Ca₆Si₂O [#225], hole carriers by HSE06 + SOC -> max. power factor/τ (T = 300 K) 23 ×10¹⁰ W/(m K² s), max. power factor/τ (T = 600 K) 39 ×10¹⁰ W/(m K² s), max. power factor/τ (T = 900 K) 51 ×10¹⁰ W/(m K² s)
MgGe2O5 [P-1], holes by HSE06 + SOC -> max. power factor/τ (T = 300 K) 9.8 ×10¹⁰ W/(m K² s), max. power factor/τ (T = 600 K) 14 ×10¹⁰ W/(m K² s), max. power factor/τ (T = 900 K) 17 ×10¹⁰ W/(m K² s)
Y₂SnSe₄ [#12], hole carriers by HSE06 + SOC -> max. power factor/τ (T = 300 K) 3.3 ×10¹⁰ W/(m K² s), max. power factor/τ (T = 600 K) 9.9 ×10¹⁰ W/(m K² s), max. power factor/τ (T = 900 K) 19 ×10¹⁰ W/(m K² s)
ScIn(BO₃)₂ [#148], conduction-band electrons by r2SCAN + SOC -> maximum S²σ/τ at room temperature for abs(S) ≥ 100 μV/K 14 ×10¹⁰ W/(m K² s)
LiCaAlN₂ [#14], hole carriers by r2SCAN + SOC -> max. power factor/τ (T = 300 K) 26 ×10¹⁰ W/(m K² s), max. power factor/τ (T = 600 K) 51 ×10¹⁰ W/(m K² s), max. power factor/τ (T = 900 K) 58 ×10¹⁰ W/(m K² s)
MnAlSi [Pnma], holes by r2SCAN + SOC (remark: The undoped crystal's own electrons and holes change the coefficient by 10 μV/K or more up to 10¹⁸ per cm³ at 600 K and up to 10¹⁹ at 900 K, and the second set's often at heavier doping and lower temperature too. Those values, of which some even have their sign reversed, hang on the gap, and on giving electrons and holes the same relaxation time) -> max. power factor/τ (T = 300 K) 14 ×10¹⁰ W/(m K² s), max. power factor/τ (T = 600 K) 27 ×10¹⁰ W/(m K² s), max. power factor/τ (T = 900 K) 47 ×10¹⁰ W/(m K² s)
MgSi₂B₁₂ [#62], conduction-band electrons by HSE06 + SOC -> max. power factor/τ (T = 300 K) 6.8 ×10¹⁰ W/(m K² s), max. power factor/τ (T = 600 K) 18 ×10¹⁰ W/(m K² s), max. power factor/τ (T = 900 K) 34 ×10¹⁰ W/(m K² s)
PbZrS₃ [#62], conduction-band electrons by r2SCAN + SOC -> max. power factor/τ (T = 300 K) 18 ×10¹⁰ W/(m K² s), max. power factor/τ (T = 600 K) 34 ×10¹⁰ W/(m K² s), max. power factor/τ (T = 900 K) 45 ×10¹⁰ W/(m K² s)